4H-SiC (P63mc), Nb on Si's site, 4H polytype, quasi-cubic (k) Si site, charge -1, 2 unpaired electrons, no free-carrier scattering, 1e20 defects/cm³, averaged over directions by HSE06 (partly with r2SCAN force constants) + T-matrix and Boltzmann transport (remark: the same calculation in r2SCAN missed its lab check on dopants that give free carriers; the defect's scattering is probably a little low; leaves out scattering by the defect's spin or reorientation; rough, as its electronic state depends on the k-points) => reduction in lattice thermal conductivity at 300 K 64 %, extra thermal resistivity at T = 300 K 3.8 m K/kW
wurtzite zinc(II) oxide, point defect Pb_Zn, neutral defects, 1 × 10²⁰ cm⁻³, directionally averaged by r2SCAN + T-matrix and Boltzmann transport (remark: this method missed its lab check) => reduction in lattice thermal conductivity at 300 K 48 %, extra thermal resistivity at T = 300 K 19 m K/kW